Computed values

compound; functional; calculated Eg (direct) [eV]; density ρ [g/cm³]; E_hull (compound itself excluded from the hull) [meV/atom]
cubic double perovskite Ba₂YBiO₆; r2SCANh; 3.84; 7.03; 6